With DFT-LDA, we obtain for P substituting for S (6-fold site) in Nb6SnS8 (space group P-3) (1 in 16) (remark: doubtful: it includes the strain energy of another functional's geometry) a substitution energy of 1.01 eV. With SevenNet-0 (machine-learned potential), we obtain for chromium incorporated on the magnesium sublattice (4-fold site) in hexagonal Mg$_{3}$BN$_{3}$ (1 in 18) a substitution energy of 1.20 eV. With SCAN+rVV10, we obtain for cobalt incorporated on the chromium sublattice in CrHf$_{2}$N$_{3}$ (space group P$\bar{3}$m1) (1 in 8) (remark: doubtful: it includes the strain energy of another functional's geometry) a substitution energy of 0.68 eV. Calculations on zinc incorporated on the arsenic sublattice in Cu$_{3}$AsS$_{4}$ (space group I$\bar{4}$2m) (1 in 5) with HSE06 hybrid DFT yield a substitution energy of 0.73 eV. Calculations on copper incorporated on the magnesium sublattice (next to 4 Ir, 4 Mg and 3 Si) in ordered Mg$_{1.5}$Zn$_{0.5}$IrSi (space group P3m1) (1 in 12) with r2SCAN meta-GGA yield a substitution energy of 0.69 eV. Calculations on chlorine incorporated on the nitrogen sublattice in Zr$_{2}$Hf$_{2}$CN (space group Cmmm) (1 in 4) with HSE06 hybrid DFT yield a substitution energy of 2.91 eV. Calculations on phosphorus incorporated on the sulfur sublattice (site 4 of 8) in SnWTa$_{2}$S$_{8}$ (space group P1) (1 in 16) with r2SCAN+rVV10 (remark: doubtful: it includes the strain energy of another functional's geometry) yield a substitution energy of 1.23 eV. Calculations on antimony incorporated on the arsenic sublattice (8-fold site) in Ca$_{6}$As$_{3}$O$_{2}$ (space group Fmmm) (1 in 9) with GGA-PBEsol yield a substitution energy of 0.68 eV. With GGA-PBEsol, we obtain for tin incorporated on the antimony sublattice in CuSc$_{4}$C$_{2}$Sb (space group P$\bar{6}$m2) (1 in 4) (remark: doubtful: this method may have relaxed the cell to another structure than the given one) a substitution energy of 0.18 eV. Calculations on germanium incorporated on the indium sublattice (site 1 of 2) in SnIn$_{3}$Pd$_{12}$ (space group P4/mmm) (1 in 6) with GGA-PBEsol yield a substitution energy of 0.18 eV. Calculations on hafnium incorporated on the copper sublattice in wurtz-stannite Cu$_{2}$MgSiS$_{4}$ (1 in 8) with MACE-MPA-0 (machine-learned potential) yield a substitution energy of 0.87 eV. Calculations on silicon incorporated on the boron sublattice (site 3 of 3) in AlB$_{6}$N$_{7}$ (space group C2) (1 in 24) with HSE06 hybrid DFT (remark: doubtful: it includes the strain energy of another functional's geometry) yield a substitution energy of 4.21 eV.